Simulation summary

HSE06 (relaxed in HSE06) run on F_O in amorphous In-Zn oxide (In:Zn = 1:5), at an O site originally bonded to Zn at 1.95 Å, Zn at 1.96 Å, Zn at 1.96 Å, Zn at 2.01 Å (remark: a learned potential made the glass; not checked against measurements; one site in one model) finished: reaction energy of filling the O vacancy (negative if favourable) (from ½F2, charge 0 when empty and +1 when filled, Fermi level at the conduction band minimum) = -4.44 eV, reaction energy of filling the O vacancy (negative if favourable) (from ½F2, charge +2 when empty and +1 when filled, Fermi level at the conduction band minimum) = -3.80 eV
rev-vdW-DF2//r²SCAN+rVV10 run on hydroxylated (101) face of α-cristobalite (SiO2) bearing 4.9 Q³ silanols per nm², etch step (*O)3SiF + H2O(g) + H2O(g) → (*O)2SiF(OH) + *OH + H2O(g) (H2O breaking the Si-O back bond, with a second H2O as the proton's relay), 1.63 nm² cell (remark: not checked against measurements) finished: co-adsorption energy of both molecules before reaction (negative if bound) = -1.13 eV, reaction energy (from the separated reactants to the separated products) = 0.38 eV, reaction energy (from the separated reactants to the separated products, at the best site found) = -0.14 eV, reaction energy (from the separated reactants to the adsorbed products, before desorption) = -0.03 eV
r²SCAN on r²SCAN+rVV10 geometries run on pristine p(2×2)-reconstructed Si(100) with buckled dimers, surface Si atom (bonded to 3 Si, and to N of the adsorbate; 0.4 Å below the adsorbate-free surface's top heavy atom; one of 2 alike) beside intact adsorbed HfCp(NMe2)3, coverage 0.85 per nm² (remark: partly dissociated, with a bond stretched by over 18%) finished: Bader charge of Si (ground state) = 0.39 e, Bader charge of Si (with the core hole, counting its charge) = -0.53 e, range of the initial-state Si 2p3/2 shifts over the like atoms (highest less lowest) = 0.08 eV
RPBE at r²SCAN's lattice run on m-HfO2, substitutional carbon on the oxygen site complexed with substitutional nitrogen on the oxygen site (CO–NO), charge +1, at a 3-fold site of O, C1 symmetry finished: bond length C-N (at the defect) = 1.300 Å
r²SCAN+rVV10 run on P21/c HfO2 with 6.25% of the cations replaced by B, charge-balanced by O vacancies at 1.56% site concentration, stress-free, one quasi-random Hf30B2O63 cell (remark: not checked against measurements) finished: calculated band gap (counting any defect levels) = 4.5 eV
transition-state theory on r²SCAN+rVV10 run on clean C54-TiSi2(001), reaction Hf(NMe2)4 → C8H23HfN4* + H* (by C-H scission; Hf(NMe2)4 = tetrakis(dimethylamido)hafnium) at a full inhibitor layer of pyridine (bound by pyridine → C5H4N* + H*; 3.8 per nm²), less one molecule per cell,, 1.57 nm² cell, gas at 10 Pa (remark: not checked against measurements; from a constrained structure, not a true saddle; its electronic state is in doubt; the slab has a lower form; with estimated vibrations) finished: Arrhenius activation energy of the reaction from the adsorbed state (250 °C) = 1.75 eV, log10 of the prefactor of the reaction from the adsorbed state in s⁻¹ (250 °C) = 8.1, log10 of the rate constant of the reaction from the adsorbed state in s⁻¹ (250 °C) = -8.8, log10 of the reverse rate constant in s⁻¹ (250 °C) = 2.1, log10 of the reaction probability per collision (250 °C) = -19.8
HISS run on oxygen interstitial close to the amorphous HfO2/amorphous InGaZn4O7 interface, 2.8 Å into the amorphous InGaZn4O7 from interface 1, bonded to 1 In + 1 O + 1 Zn at charge +1, bonded to 1 Ga + 3 Zn at charge -2, Fermi level at the VBM of amorphous InGaZn4O7, against O2 molecules (remark: one site in one model; not checked against measurements) finished: formation energy (charge +1) = -0.52 eV, formation energy (charge 0) = 0.77 eV
DD-PBE0 run on interstitial O in amorphous InGaZnO4, at a site where it rests at charge 0 as a peroxide ion, with O bonded to Ga at 1.96 Å, Zn at 2.07 Å, In at 2.38 Å, and O bonded to Ga at 2.05 Å, Ga at 2.12 Å, In at 2.38 Å (remark: a learned potential made the glass; not checked against measurements, and a related check on crystals missed; a single hole may be bound too weakly; one site in one model; includes a lasting rearrangement of the glass) finished: effective correlation energy U = -0.92 eV